We ran r2SCAN+rVV10 on a (0001)-oriented Nb₃SeI₃Br₄ surface in No. 156 (remark: from the mean of two unlike faces) and found that its electron affinity at the semilocal level is 4.63 eV and its ionization potential (semilocal DFT) is 5.49 eV. When a (100)-oriented SrCaPb surface in No. 62 is calculated with r2SCAN+rVV10 (remark: about 0.8 eV more on a face of like energy), the electron affinity at the semilocal level is 1.83 eV and the ionization potential (semilocal DFT) is 2.35 eV. When a (010)-oriented Cu₂ZnSiTe₂S₂ surface in No. 42 is calculated with r2SCAN+rVV10 (remark: a learned potential puts a cut that couldn't be used 0.13 J/m² lower), the electron affinity at the semilocal level is 4.50 eV and the ionization potential (semilocal DFT) is 4.91 eV. When a (100)-oriented In₂Sn₂O₇ surface in No. 227 is calculated with r²SCAN (remark: a learned potential puts a cut that couldn't be used 0.48 J/m² lower; the crystal distorts in a learned potential), the electron affinity at the semilocal level is 5.41 eV and the ionization potential (semilocal DFT) is 6.55 eV. We ran r²SCAN on the (010) face of Al₅O₆(BO₃) in No. 36 (remark: a learned potential puts a cut that couldn't be used 0.18 J/m² lower) and found that its electron affinity at the semilocal level is 3.12 eV and its ionization potential (semilocal DFT) is 8.75 eV. We ran r2SCAN+rVV10 on a (0001)-oriented hexagonal strontium aluminate surface in No. 182 (remark: about 0.4 eV more on a face of like energy; the crystal distorts in a learned potential) and found that its electron affinity at the semilocal level is 2.17 eV and its ionization potential (semilocal DFT) is 6.17 eV. We ran r2SCAN+U+rVV10 on a (101̄4)-oriented YCr(BO₃)₂ surface in No. 148 and found that its electron affinity at the semilocal level is 2.95 eV and its ionization potential (semilocal DFT) is 6.31 eV. We ran r2SCAN+rVV10 on a (101̄0)-oriented wurtzite gallium phosphide surface and found that its electron affinity at the semilocal level is 3.66 eV and its ionization potential (semilocal DFT) is 5.39 eV. As measured, GaP (F-43m) has an ionisation energy of 6.01 eV. As measured, GaP (cubic, F-43m) has an electron affinity of 4 eV. We ran r2SCAN+rVV10 on a (100)-oriented Ag₂HgGeTe₂Se₂ surface in No. 5 and found that its electron affinity at the semilocal level is 4.62 eV and its ionization potential (semilocal DFT) is 4.87 eV. When a (101̄4)-oriented ScGa(BO₃)₂ surface in No. 148 is calculated with r²SCAN, the electron affinity at the semilocal level is 2.85 eV and the ionization potential (semilocal DFT) is 7.90 eV. We ran r²SCAN on a (0001)-oriented barium metatantalate surface in No. 162 (remark: edges about 2.6 eV deeper on a face of like energy) and found that its electron affinity at the semilocal level is -0.21 eV and its ionization potential (semilocal DFT) is 4.65 eV. We ran r2SCAN+rVV10 on a (0001)-oriented K₃ScV₂O₈ surface in No. 164 and found that its electron affinity at the semilocal level is 2.91 eV and its ionization potential (semilocal DFT) is 6.43 eV.